a mean-field microkinetic model on rev-vdW-DF2 (worse than guessing on published processes) run on MoF5→H2→NH3 thermal ALD of Mo2N on Mo/N-terminated β-Mo2N (001), doses: 10 Pa for 2 s then 100 Pa for 10 s then 100 Pa for 10 s, with 5 s purges (remark: this model missed its lab check; the model lacks some of a nitride's states, so a lack of growth may be false; growth from the precursor alone may be false; saturation is unsure, as dense layers rebuild the surface; no growth of Mo2N; that may be false, as this functional puts deposition too far uphill) finished: net Mo growth per cycle at 100 °C = 0.00 atoms/nm², net N growth per cycle at 100 °C = 0.00 atoms/nm², net Mo growth per cycle at 200 °C = 0.014 atoms/nm², net N growth per cycle at 200 °C = 0.014 atoms/nm², net Mo growth per cycle at 300 °C = 0.022 atoms/nm², net N growth per cycle at 300 °C = 0.022 atoms/nm²
a mean-field microkinetic model on optB88-vdW//rev-vdW-DF2 (worse than guessing on published processes) run on Mo-on-Mo(111) thermal ALD with bis(η5-cyclopentadienyl)dihydridomolybdenum dosed before O2 in each cycle, doses: 10 Pa for 2 s then 100 Pa for 10 s, with 5 s purges (remark: this model missed its lab check; the growth of metal is probably false, as such processes give oxides; the precursor already loosens a ligand as it lands; the model has no sink for the precursor's carbon, so any that stays limits growth; saturation is unsure, as dense layers rebuild the surface; self-limited growth) finished: net Mo growth per cycle at 400 °C = 2.5 atoms/nm²
a mean-field microkinetic model on r2SCAN+rVV10//rev-vdW-DF2 (worse than guessing on published processes) run on thermal atomic layer deposition of MoSi2 from MoF5 followed by Si2Cl6 and then H2 on the Mo/Si-terminated (110) surface of tetragonal MoSi2, doses: 10 Pa for 2 s then 100 Pa for 10 s then 100 Pa for 10 s, with 5 s purges (remark: this model missed its lab check; growth from the precursor alone may be false; some by-products' volatility is assumed; self-limited growth; the amount may depend on the film's assumed reach) finished: net Mo growth per cycle at 400 °C = 4.2 atoms/nm², net Si growth per cycle at 400 °C = 8.5 atoms/nm²
a mean-field microkinetic model on optB88-vdW//rev-vdW-DF2 (worse than guessing on published processes) run on thermal ALD, film: Mo5Si3, starting surface: Mo5Si3(110), Si-terminated, pulse sequence: MoI4, SiH4, H2, doses: 10 Pa for 2 s then 100 Pa for 10 s then 100 Pa for 10 s, with 5 s purges (remark: this model missed its lab check; growth from the precursor alone may be false; some by-products' volatility is assumed; unlimited, CVD-like growth from an endless supply of gas, off the film's composition) finished: net Mo growth per cycle at 400 °C = 0.36 atoms/nm², net Si growth per cycle at 400 °C = 0.72 atoms/nm²